crystal	space group	functional	d ln M/d ln V	modulus of hydrostatic compression [GPa]
TiCoPdCu	P4mm, #99	DFT (r2SCAN)	2.01	166
BaSr5Ca6	Immm, #71	DFT (r2SCAN)	2.58	13.8